discandium carbide [#164]; DFT-r2SCAN; maximum spin moment within an atomic sphere 0.10 μ_B
Eu(SeO$_3$)Br [#62]; DFT-r2SCAN; maximum spin moment within an atomic sphere 5.98 μ_B; E(best non-AM order) − E(best AM order) -20 meV per magnetic atom
VNi$_5$Al$_4$ [#123]; DFT-r2SCAN; maximum spin moment within an atomic sphere 1.34 μ_B
Cm$_2$Ta$_2$O$_7$Cl$_2$ [#12]; DFT-r2SCAN; maximum spin moment within an atomic sphere 6.44 μ_B
Li$_7$IrO$_6$ [#146]; DFT-r2SCAN; maximum spin moment within an atomic sphere 0.82 μ_B
Mn$_2$Pd$_8$Te [#12]; DFT-r2SCAN; maximum spin moment within an atomic sphere 4.13 μ_B
NaTl$_3$Os$_2$O$_9$ [#63]; DFT-r2SCAN; maximum spin moment within an atomic sphere 0.34 μ_B; E(best non-AM order) − E(best AM order) -93 meV per magnetic atom
Zn$_2$MnTeO$_6$ [#15]; r2SCAN+U; maximum spin moment within an atomic sphere 4.20 μ_B
Tl3NpSn2Te6 [C2/m]; r2SCAN+rVV10; maximum spin moment within an atomic sphere 3.35 μ_B
Sc$_3$PtZn [#63]; DFT-r2SCAN; maximum spin moment within an atomic sphere 0.34 μ_B
UPt$_2$ [#63]; DFT-r2SCAN; maximum spin moment within an atomic sphere 1.90 μ_B
U$_4$CoGa$_{12}$ [#229]; DFT-r2SCAN; maximum spin moment within an atomic sphere 2.28 μ_B
Sc3CoCu [Fmmm]; DFT-r2SCAN; maximum spin moment within an atomic sphere 0.24 μ_B
NbV$_2$Pd$_8$ [#12]; DFT-r2SCAN; maximum spin moment within an atomic sphere 1.74 μ_B
Mn$_4$NiPt$_5$ [#47]; DFT-r2SCAN; maximum spin moment within an atomic sphere 4.02 μ_B
BiCuIrO6 [Pc]; r2SCAN+U; maximum spin moment within an atomic sphere 0.74 μ_B; E(best non-AM order) − E(best AM order) -11 meV per magnetic atom